With r2SCAN meta-GGA, we obtain for GeSe2 (I-42d) an atomic volume of 28.2 Å3/atom.